Computed values

1. gaseous SF4Cl⁻, singlet, anion of: chlorotetrafluorosulfur: ωB97X-D3(BJ) maximum bond angle θ(F-S-F) 171 °